Computed values

With r2SCAN+rVV10, we obtain for Fr2SbI5 (I4mm) a mean Bader atomic volume of francium of 45.6 Å^3, a mean Bader atomic volume of antimony of 26.9 Å^3 and a mean Bader atomic volume of iodine of 51.6 Å^3.
With r2SCAN meta-GGA, we obtain for La2Sc (C2/m) a G of 20.4 GPa, a Young's modulus E of 49.6 GPa, a Poisson's ratio of 0.21, a mass per unit volume of 5.28 g/cc, a bulk modulus of 29.0 GPa and a universal elastic anisotropy (A_U) of 1.1.